Computed values

homogeneous gas reaction in which Nb(CH3)3F2 and Al(CH3)3 swap ligands to yield Nb(CH3)4F and Al(CH3)2F; ωB97X-D3(BJ); reaction entropy at 298 K and 1 bar: -10.6 J/(mol K); zero-point contribution to the reaction enthalpy: 5.2 kJ/mol
gas-phase reaction SiCl(CH3)3 + Si(OSiH3)3 → Si(CH3)3 + SiCl(OSiH3)3, second reactant: a molecular model of an E′ centre, which is a threefold Si with an unpaired electron; surface modeled: silica; ωB97X-D3(BJ); reaction entropy at 298 K and 1 bar: -7.3 J/(mol K)
protonolysis channel of the gas-phase HfF4 + CH3CH(CH3)OH reaction leading to Hf(CH3CH(CH3)O)F3 + HF; ωB97X-D3(BJ); reaction entropy at 298 K and 1 bar: -6.0 J/(mol K); zero-point contribution to the reaction enthalpy: -7.1 kJ/mol
homogeneous gas-phase protolytic reaction between SiHCl3 and CH3CH(CH3)OH producing SiHCl2OCH(CH3)2 and HCl; ωB97X-D3(BJ); reaction entropy at 298 K and 1 bar: -28.9 J/(mol K)
ligand-exchange reaction Mo(C3H5)(C5H5)(CO)2 + SiCl4 → MoCl(C5H5)(CO)2 + SiCl3CH2CHCH2 in the gas phase; ωB97X-D3(BJ); reaction entropy at 298 K and 1 bar: 56.4 J/(mol K); zero-point contribution to the reaction enthalpy: -5.2 kJ/mol
bimolecular oxidative-addition reaction between Pt(CH3)2(CO)(g) and CH4(g) producing PtH(CH3)3(CO)(g); ωB97X-D3(BJ) (remark: a species has a lower, rearranged form); reaction entropy at 298 K and 1 bar: -139.9 J/(mol K); zero-point contribution to the reaction enthalpy: 3.8 kJ/mol
homogeneous gas-phase protolytic reaction between PtClI(CO)2 and HI producing PtI2(CO)2 and HCl; ωB97X-D3(BJ); reaction entropy at 298 K and 1 bar: -12.5 J/(mol K); zero-point contribution to the reaction enthalpy: 1.8 kJ/mol
homogeneous gas-phase protolytic reaction between Hf(NH2)2F2 and NH3 producing Hf(NH2)3F and HF; ωB97X-D3(BJ); reaction entropy at 298 K and 1 bar: -9.4 J/(mol K); zero-point contribution to the reaction enthalpy: -6.0 kJ/mol
homogeneous gas reaction in which RuF5 and TiCl4 swap ligands to yield RuClF4 and TiCl3F; ωB97X-D3(BJ); reaction entropy at 298 K and 1 bar: 9.6 J/(mol K); zero-point contribution to the reaction enthalpy: 0.1 kJ/mol
gas-phase protolysis Mo(CH2CHCH2)Cp(CO)2 + CH3OH → Mo(CH2CHCH2)(CH3O)(CO)2 + CpH; ωB97X-D3(BJ); reaction entropy at 298 K and 1 bar: 32.5 J/(mol K)
homogeneous gas reaction in which Ti(CH3)Cl3 and BCl3 swap ligands to yield TiCl4 and BCl2CH3; ωB97X-D3(BJ); reaction entropy at 298 K and 1 bar: -3.3 J/(mol K); zero-point contribution to the reaction enthalpy: 5.2 kJ/mol
protonolysis channel of the gas-phase SnCl4 + (CH3)2NNH2 reaction leading to Sn(CH3N(CH3)NH)Cl3 + HCl; ωB97X-D3(BJ); reaction entropy at 298 K and 1 bar: -9.9 J/(mol K); zero-point contribution to the reaction enthalpy: -14.0 kJ/mol
homogeneous gas reaction in which BBr3 and GeH4 swap ligands to yield BHBr2 and GeH3Br; ωB97X-D3(BJ); reaction entropy at 298 K and 1 bar: 25.0 J/(mol K); zero-point contribution to the reaction enthalpy: 6.1 kJ/mol
gas-phase reaction Mn(Me-amd)2 + H2O → Mn(OH)(Me-amd) + HMe-amd, Me-amd: N,N'-dimethylacetamidinato; PBE0-D3(BJ) (remark: not checked against measurements); reaction entropy at 298 K and 1 bar: 48 J/(mol K)
bimolecular oxidative-addition reaction between RuCl4(g) and CH3CH2I(g) producing Ru(C2H5)Cl4I(g); ωB97X-D3(BJ) (ωB97X-V for some structures) (remark: a ground state's spin is unsure; spin-contaminated; a species has a lower, rearranged form; a species is a high-lying triplet, not what would really form); reaction entropy at 298 K and 1 bar: -147.0 J/(mol K); zero-point contribution to the reaction enthalpy: 0.4 kJ/mol
gas-phase abstraction Sc(Me-amd)3 + OH → Sc(CH3NC(CH3)NCH2)(Me-amd)2 + H2O, Me-amd: N,N'-dimethylacetamidinate; ωB97X-D3(BJ); reaction entropy at 298 K and 1 bar: 10.1 J/(mol K); zero-point contribution to the reaction enthalpy: -1.9 kJ/mol
gas-phase reaction TiI(OMe)3 → Ti(OMe)3 + I; PBE0-D3(BJ); reaction entropy at 298 K and 1 bar: 150 J/(mol K)
gas-phase protolysis Ru(dmpd)2 + HI → Ru(dmpd)I + Hdmpd, Hdmpd: 2,4-dimethyl-1,3-pentadiene, dmpd: 2,4-dimethylpentadienyl; ωB97X-D3(BJ); reaction entropy at 298 K and 1 bar: 97.4 J/(mol K); zero-point contribution to the reaction enthalpy: 6.4 kJ/mol
gas-phase ligand exchange Al(CH3)2Cl + Al(N(CH3)2)3 → Al(N(CH3)2)(CH3)2 + Al(N(CH3)2)2Cl; ωB97X-D3(BJ); reaction entropy at 298 K and 1 bar: 6.0 J/(mol K); zero-point contribution to the reaction enthalpy: 1.6 kJ/mol
homogeneous gas-phase protolytic reaction between MoCl4 and HBr producing MoBrCl3 and HCl; ωB97X-D3(BJ); reaction entropy at 298 K and 1 bar: 8.4 J/(mol K); zero-point contribution to the reaction enthalpy: 0.8 kJ/mol
homogeneous gas-phase protolytic reaction between Ta(CH3)Cl2F2 and HF producing TaCl2F3 and CH4; ωB97X-D3(BJ); reaction entropy at 298 K and 1 bar: -18.6 J/(mol K); zero-point contribution to the reaction enthalpy: 6.5 kJ/mol
gas-phase reaction MoO2Br2 + SiH3NHSiH3 → MoO2(N(SiH3)2)Br + HBr, second reactant: a molecular model of an imide bridge; surface modeled: silicon nitride; ωB97X-D3(BJ); reaction entropy at 298 K and 1 bar: -19.7 J/(mol K)
homogeneous gas-phase protolytic reaction between Rh(CH2CHCH2)(CO)2 and CH3OH producing Rh(CH3O)(CO)2 and CH3CHCH2; ωB97X-D3(BJ); reaction entropy at 298 K and 1 bar: 31.0 J/(mol K)
the gas-phase ligand exchange RuF5 + GeH4 → RuHF4 + GeH3F; ωB97X-D3(BJ); reaction entropy at 298 K and 1 bar: 16.9 J/(mol K); zero-point contribution to the reaction enthalpy: 2.3 kJ/mol